DFT results

the reaction MoNF3* → MoF3* + N* on Mo/N-terminated β-Mo2N(001) by r2SCAN+rVV10//rev-vdW-DF2 (remark: this method puts whole depositions too far uphill) => reaction energy for separately adsorbed reactants and products 0.64 eV